Computed values

crystal  case  functional  remark  initial-state O 1s binding-energy shift (relative to its element's mean in the defect-free film) [eV]  initial-state O 1s binding-energy shift (relative to the same atom without the defect) [eV]
amorphous 2:1:3 indium-gallium-zinc oxide  O atom (neighbours In at 2.05 Å (which has 5 O), In at 2.09 Å (6 O), In at 2.11 Å (6 O); 2.95 Å from the defect) at interstitial H (charge -1; as H on metal; nearest metals Zn at 1.7 Å, In at 1.9 Å, Zn at 2.9 Å, Zn at 3.4 Å and Ga at 3.5 Å)  DFT (r2SCAN)  not checked against measurements; a learned potential made the glass; usually not the lowest form at this charge; includes a lasting rearrangement of the glass; without the cell's charged background, about 0.2 eV higher per unit of positive charge; with the core hole its sign may differ  -0.76  -0.66
amorphous ternary oxide containing gallium and zinc in a mole ratio of 2 to 1  O atom (bonded to 2 Ga and 1 Zn; 3.94 Å from the defect) at interstitial H (charge -1; as a hydroxyl; nearest metals Zn at 2.3 Å, Ga at 2.4 Å, Ga at 2.5 Å, Zn at 2.6 Å and Ga at 3.3 Å)  DFT (r2SCAN)  not checked against measurements; a learned potential made the glass; it may ionize in a larger cell; metals trap two of the electrons; without the cell's charged background, about 0.2 eV higher per unit of positive charge; with the core hole its sign may differ  0.16  0.05
amorphous ternary oxide containing indium and gallium in a mole ratio of 3 to 1  O atom (bonded to 4 In; 3.23 Å from the defect) at an O vacancy with one H 3.2 Å away (charge -1; as H on metal; the missing O was bonded to 4 In; the metals nearest to the vacant site are In at 1.8 Å, In at 1.8 Å, In at 2.4 Å, In at 3.8 Å and In at 3.8 Å)  DFT (r2SCAN)  not checked against measurements; a learned potential made the glass; metals trap two of the electrons, and in HSE06 such forms are almost never as stable as charge +1; without the cell's charged background, about 0.2 eV higher per unit of positive charge; with the core hole its sign may differ  0.09  0.04
amorphous In-Ga oxide (In:Ga = 1:5)  O atom (bonded to 1 In and 2 Ga; 2.83 Å from the defect) at interstitial H (charge +1; as a hydroxyl; nearest metals Ga at 2.2 Å, Ga at 2.5 Å, In at 2.6 Å, Ga at 2.8 Å and Ga at 3.0 Å)  DFT (r2SCAN)  not checked against measurements; a learned potential made the glass; without the cell's charged background, about 0.2 eV higher per unit of positive charge; with the core hole its sign may differ  0.37  -0.05
amorphous In-Ga oxide (In:Ga = 2:1)  O atom (bonded to 3 In; 3.03 Å from the defect) at an O vacancy holding one H (charge +1; as H on metal; the missing O was bonded to 4 In; nearest metals In at 2.0 Å, In at 2.2 Å, In at 2.3 Å, In at 2.6 Å and In at 3.6 Å)  DFT (r2SCAN)  not checked against measurements; a learned potential made the glass; without the cell's charged background, about 0.2 eV higher per unit of positive charge; with the core hole its sign may differ  -0.59  0.22
amorphous ternary oxide containing gallium and zinc in a mole ratio of 1 to 2  O atom (bonded to 1 Ga and 2 Zn; to 1 Ga and 3 Zn without the defect; 2.89 Å from the defect) at an O vacancy (charge 0; the missing O was bonded to 1 Ga and 3 Zn; nearest metals Zn at 1.4 Å, Zn at 1.8 Å, Zn at 1.8 Å, Ga at 3.2 Å and Zn at 3.2 Å)  DFT (r2SCAN)  not checked against measurements; a learned potential made the glass; includes a lasting rearrangement of the glass; with the core hole its sign may differ  -0.52  0.14
amorphous ternary oxide containing indium and zinc in a mole ratio of 2 to 1  O atom (bonded to 2 In and 2 Zn; 2.88 Å from the defect) at an O vacancy (charge 0; the missing O was bonded to 3 In; nearest metals In at 1.9 Å, In at 2.0 Å, In at 2.5 Å, Zn at 3.0 Å and Zn at 3.1 Å)  DFT (r2SCAN)  not checked against measurements; a learned potential made the glass; with the core hole its sign may differ  0.35  0.21
amorphous Ga2O3  O atom (bonded to 3 Ga; to 2 Ga without the defect; 3.27 Å from the defect) at an O vacancy holding two H (charge 0; as two H on metals; the missing O was bonded to 3 Ga; nearest metals Ga at 1.6 Å, Ga at 2.0 Å, Ga at 2.1 Å, Ga at 3.0 Å and Ga at 3.6 Å)  DFT (r2SCAN)  not checked against measurements; a learned potential made the glass; with the core hole its sign may differ  -0.61  0.13
amorphous 1:3:2 indium-gallium-zinc oxide  O atom (bonded to 1 In, 1 Ga and 1 Zn; 3.75 Å from the defect) at interstitial H (charge +1; as a hydroxyl; nearest metals Zn at 2.4 Å, In at 2.5 Å, Zn at 2.6 Å, Ga at 2.8 Å and Zn at 3.5 Å)  DFT (r2SCAN)  not checked against measurements; a learned potential made the glass; without the cell's charged background, about 0.2 eV higher per unit of positive charge; with the core hole its sign may differ  -0.30  0.26
amorphous ternary oxide containing indium and zinc in a mole ratio of 5 to 1  O atom (bonded to 3 In; 3.21 Å from the defect) at an O vacancy with one H 4.1 Å away (charge +1; as H on metal; the missing O was bonded to 4 In; the metals nearest to the vacant site are In at 2.2 Å, In at 2.3 Å, In at 2.5 Å, In at 2.7 Å and Zn at 2.9 Å)  DFT (r2SCAN)  not checked against measurements; a learned potential made the glass; without the cell's charged background, about 0.2 eV higher per unit of positive charge; with the core hole its sign may differ  -0.05  0.01
amorphous 1:1:4 indium-gallium-zinc oxide  O atom (bonded to 1 Ga and 3 Zn; 3.09 Å from the defect) at an O vacancy (charge 0; the missing O was bonded to 4 Zn; nearest metals Zn at 1.6 Å, Zn at 1.9 Å, Zn at 1.9 Å, Zn at 3.0 Å and In at 3.6 Å)  DFT (r2SCAN)  not checked against measurements; a learned potential made the glass; with the core hole its sign may differ  -0.05  0.02
amorphous ternary oxide containing indium and zinc in a mole ratio of 1 to 3  O atom (bonded to 4 Zn; 2.85 Å from the defect) at an O vacancy holding one H (charge -1; as H on metal; the missing O was bonded to 1 In and 3 Zn; nearest metals Zn at 1.5 Å, Zn at 1.9 Å, In at 2.2 Å, Zn at 2.7 Å and Zn at 2.9 Å)  DFT (r2SCAN)  not checked against measurements; a learned potential made the glass; it may ionize in a larger cell; metals trap two of the electrons, and in HSE06 such forms are almost never as stable as charge +1; without the cell's charged background, about 0.2 eV higher per unit of positive charge; with the core hole its sign may differ  -0.02  -0.14